Computed values

| crystal | space group | system | functional | remark | result |
|---|---|---|---|---|---|
| Ta | Im-3m | Cu migration by the vacancy mechanism, on Ta's site, paired with a vacancy of Ta | DFT (r2SCAN) | this method missed its lab check on differences between solutes | Q with thermal equilibrium vacancies 3.93 eV; diffusion activation energy at constant vacancy concentration 0.76 eV |
| gaseous [Ag(OEt)]2 | - | - | ωB97M-V//PBE0-D3(BJ) | - | electronic ground-state spin multiplicity 1 |
| dissociative electron attachment to gas-phase Ta(SiH3)Cl4 yielding Cl⁻ and Ta(SiH3)Cl3 | - | - | r²SCAN-D4//ωB97X-D3(BJ) | not checked against measurements | 0 K thermochemical limit for the reaction 0.41 eV |
| the reaction MoBr4(g) + SiH4(g) → Mo(s) + SiBr4(g) + 2 H2(g) | - | - | CCSD(T) with measured sublimation enthalpies | - | ΔH_298K for the reaction -3.12 eV |